BEEF-vdW predicts that Co2Pt (Fd-3m) has an incompressibility of 198 GPa.

PET-OMAD-S (machine-learned potential) gives Ti2InSi (P4/mmm) a single-crystal elastic constant C44 of 73.17 GPa, a Hill-averaged Poisson ratio of 0.323, a polycrystalline longitudinal elastic wave velocity v_l of 5.419 km/s, a polycrystalline shear wave velocity of 2.769 km/s and a Debye characteristic temperature from elastic data of 364.9 K.

SOGGA predicts that KAg3F6 (Cmmm) has a ΔH_f of -1.4 eV per atom.

PBEsol gives La6GdSe8 (Fm-3m) (-1.2% biaxial strain in the (001) plane) a net magnetic moment μ of 0.4 μB/atom.

PBEsol gives NiPt3 (P4/mmm) (remark: not the ground state; doubtful) an E_MCA (positive: easy axis, negative: easy plane) of 0.077 meV/atom and a MAE per unit volume (positive for easy-axis anisotropy) of 0.885 MJ/m³.

PBEsol+DMFT predicts that Al3Co4Nb2 (P-3m1) has a long-time d-shell moment in the paramagnet (maximum over sites) of 0.616 μ_B, a largest instantaneous d-shell magnetic moment of 1.726 μ_B and a QP mass enhancement of 1.862.

r2SCAN+D3(BJ) gives C4H12Br4FeP (F-43m) (at 2 GPa) a net magnetic moment μ of 0.2 μB/atom.

PBEsol+U gives Ca2VO4 (I-42d) (no spin) (remark: doubtful: it includes the strain energy of another functional's geometry) an energy relative to the solution obtained from ferromagnetic initial spins of 688.7 meV per V atom.

rVV10 gives C2N4O4Te3 (C2/c) (+1.2% uniaxial strain along [010]) (remark: doubtful: the cell isn't fully relaxed) a calculated band gap E_g of 0.4 eV.

HSE06 predicts that Cu2IrNi (C2/m) has a calculated band gap E_g of 0.0 eV.

BEEF-vdW gives F4Pt (I4_1md) (-0.75% uniaxial strain along [110]) (remark: doubtful: the cells may differ in a second way, such as a distortion that only some of them made, so their differences needn't come from the stated change) a CBM effective mass of 4.36 m_0.

MACE-MPA-0 (machine-learned potential) gives Al3Ga3N7Sc (Cm) (-4.5% uniaxial strain along [010]) a volume of 11 Å3/atom.